Calculated properties

HSE06 run on diamond cubic Si (Fd-3m), Au–Se complex (Au_Si–Se_Si), charge 0, spin 1/2, about Cs symmetry, nucleus: Si with 3 Si at 2.32 to 2.36 Å and 1 Au at 2.37 Å, 2.37 Å from the atom with the most spin, mean of 2 alike (remark: sensitive to the k-mesh; the isotropic part lacks core polarization) finished: ²⁹Si A-tensor principal component of least magnitude = -88.8 MHz, ²⁹Si principal hyperfine coupling constant (intermediate in magnitude) = -90.4 MHz, largest-magnitude principal value of the ²⁹Si hyperfine tensor = -156 MHz